{"compound": "LiBiHfTiO₆", "space_group": "F4̄3m", "method": "PBEsol", "frequency of the lowest Γ-point optical mode (negative values denote imaginary frequencies) [cm-1]": -273.8}
{"compound": "YLuTa2O8", "space_group": "P2", "method": "PBEsol", "frequency of the lowest Γ-point optical mode (negative values denote imaginary frequencies) [cm-1]": 107.2, "mean electronic dielectric constant ε∞": 4.732}
{"compound": "2H-ScCuO₂", "space_group": "P6₃/mmc", "system": "+2.4% (101̄0) biaxial strain", "method": "PBE", "frequency of the lowest Γ-point optical mode (negative values denote imaginary frequencies) [cm-1]": 53.18}
{"compound": "SnS2", "space_group": "P42/mnm", "method": "PBE", "frequency of the lowest Γ-point optical mode (negative values denote imaginary frequencies) [cm-1]": -83.58}
{"compound": "α-Li₃AlH₆", "system": "+1% uniaxial strain parallel to [0001]", "method": "PBEsol", "frequency of the lowest Γ-point optical mode (negative values denote imaginary frequencies) [cm-1]": 187.4, "mean electronic dielectric constant ε∞": 3.975, "zero-frequency electronic refractive index (directional average)": 1.994, "birefringence Δn (ne − no)": -0.038}
{"compound": "In₂SbI", "space_group": "P6₃mc", "method": "PBE+D3(BJ)", "frequency of the lowest Γ-point optical mode (negative values denote imaginary frequencies) [cm-1]": 12.10}
{"compound": "Ca₂VN₃", "space_group": "C2/c", "system": "+0.75% (001) biaxial strain", "method": "PBEsol", "frequency of the lowest Γ-point optical mode (negative values denote imaginary frequencies) [cm-1]": 78.55, "mean electronic dielectric constant ε∞": 7.047, "zero-frequency electronic refractive index (directional average)": 2.655}
{"compound": "Ti₂N₂O", "space_group": "Cmc2₁", "system": "fixed Ge₂N₂O cell", "method": "PBEsol", "frequency of the lowest Γ-point optical mode (negative values denote imaginary frequencies) [cm-1]": 141.4, "mean electronic dielectric constant ε∞": 6.593}
{"compound": "D022 TiAl₃", "system": "[110] axis strained by -2.4%, remaining dimensions unchanged", "method": "PBE", "frequency of the lowest Γ-point optical mode (negative values denote imaginary frequencies) [cm-1]": 200.3}
{"compound": "ordered W₀.₅Mo₀.₅S₂", "system": "two-dimensional (2D) nanosheet, +1.5% in-plane uniaxial strain perpendicular to the shortest lattice vector", "method": "PET-OMat-S (machine-learned potential)", "frequency of the lowest Γ-point optical mode (negative values denote imaginary frequencies) [cm-1]": 141.1}
{"compound": "Li₃Sb", "space_group": "P4/mmm", "method": "PBEsol", "frequency of the lowest Γ-point optical mode (negative values denote imaginary frequencies) [cm-1]": 209.2}
{"compound": "ordered Ge₀.₇₅Si₀.₂₅", "space_group": "P4̄m2", "system": "-1% uniaxial strain parallel to [001]", "method": "PET-OMat-S (machine-learned potential)", "frequency of the lowest Γ-point optical mode (negative values denote imaginary frequencies) [cm-1]": 87.02}
{"compound": "Pt8Ga2Te", "space_group": "P4/mmm", "method": "SevenNet-0 (machine-learned potential)", "frequency of the lowest Γ-point optical mode (negative values denote imaginary frequencies) [cm-1]": 23.13}
{"compound": "In₃PAsSb", "space_group": "P3m1", "method": "SevenNet-l3i5 (machine-learned potential)", "frequency of the lowest Γ-point optical mode (negative values denote imaginary frequencies) [cm-1]": 33.70}
{"compound": "KCuWN₂", "space_group": "P4̄m2", "method": "PET-OMat-S (machine-learned potential)", "frequency of the lowest Γ-point optical mode (negative values denote imaginary frequencies) [cm-1]": 45.61}
{"compound": "antifluorite Rb₂Se", "method": "PET-MAD-S 1.6 (machine-learned potential)", "frequency of the lowest Γ-point optical mode (negative values denote imaginary frequencies) [cm-1]": 75.87}
{"compound": "BaZnVO₄", "space_group": "I4mm", "method": "CHGNet 0.3.0 (machine-learned potential)", "frequency of the lowest Γ-point optical mode (negative values denote imaginary frequencies) [cm-1]": 48.89}
{"compound": "GeSb₂Te₄", "system": "two-dimensional (2D) nanosheet", "method": "PBEsol", "frequency of the lowest Γ-point optical mode (negative values denote imaginary frequencies) [cm-1]": 37.00}
{"compound": "ordered Sn₀.₂₅Si₀.₇₅O₂", "space_group": "C2", "method": "PBEsol", "frequency of the lowest Γ-point optical mode (negative values denote imaginary frequencies) [cm-1]": 62.48}
{"compound": "B20 FeSi", "system": "-1.5% uniaxial strain parallel to [111]", "method": "SevenNet-0 (machine-learned potential)", "frequency of the lowest Γ-point optical mode (negative values denote imaginary frequencies) [cm-1]": 110.8}
{"compound": "CoZrP₂", "space_group": "P4/nmm", "system": "[001] axis strained by +3%, remaining dimensions unchanged", "method": "PBE", "frequency of the lowest Γ-point optical mode (negative values denote imaginary frequencies) [cm-1]": 90.15}
{"compound": "ordered Sn₀.₅Si₀.₅O₂", "space_group": "Cmmm", "method": "SevenNet-l3i5 (machine-learned potential)", "frequency of the lowest Γ-point optical mode (negative values denote imaginary frequencies) [cm-1]": 145.8}
{"compound": "B₂AsSb", "space_group": "P3m1", "system": "(0001) in-plane biaxial strain of -2.4%, no out-of-plane cell relaxation", "method": "PET-OMAD-S (machine-learned potential)", "frequency of the lowest Γ-point optical mode (negative values denote imaginary frequencies) [cm-1]": 97.01}
{"compound": "double perovskite Ba₂YNbO₆", "system": "+1% (111) biaxial strain", "method": "r2SCAN", "frequency of the lowest Γ-point optical mode (negative values denote imaginary frequencies) [cm-1]": -77.16}
{"compound": "trigonal Te", "space_group": "P3121", "system": "+1.5% shear strain between [1-100] and [11-20]", "method": "LDA", "frequency of the lowest Γ-point optical mode (negative values denote imaginary frequencies) [cm-1]": 78.51}
{"compound": "ordered Cd₀.₂₅Zn₀.₇₅O", "space_group": "P3m1", "method": "PBE", "frequency of the lowest Γ-point optical mode (negative values denote imaginary frequencies) [cm-1]": 46.37}
{"compound": "PdPt₃Si₄", "space_group": "Amm2", "method": "MACE-MPA-0 (machine-learned potential)", "frequency of the lowest Γ-point optical mode (negative values denote imaginary frequencies) [cm-1]": 76.80}
{"compound": "TiSn₃S₈", "space_group": "R3̄m", "method": "LDA", "frequency of the lowest Γ-point optical mode (negative values denote imaginary frequencies) [cm-1]": -69.48}
{"compound": "ordered InSe₀.₅S₀.₅", "space_group": "P6̄m2", "method": "LDA", "frequency of the lowest Γ-point optical mode (negative values denote imaginary frequencies) [cm-1]": 25.63}
{"compound": "Ga₄Al₄Sb₃As₅", "space_group": "Pm", "method": "MACE-MPA-0 (machine-learned potential)", "frequency of the lowest Γ-point optical mode (negative values denote imaginary frequencies) [cm-1]": 43.64}
{"compound": "fluorite-type CoSi₂", "system": "-1.2% (001) biaxial strain", "method": "CHGNet 0.3.0 (machine-learned potential)", "frequency of the lowest Γ-point optical mode (negative values denote imaginary frequencies) [cm-1]": 59.10}
{"compound": "W2CrO9", "space_group": "Cmmm", "method": "MACE-MPA-0 (machine-learned potential)", "frequency of the lowest Γ-point optical mode (negative values denote imaginary frequencies) [cm-1]": -464.4}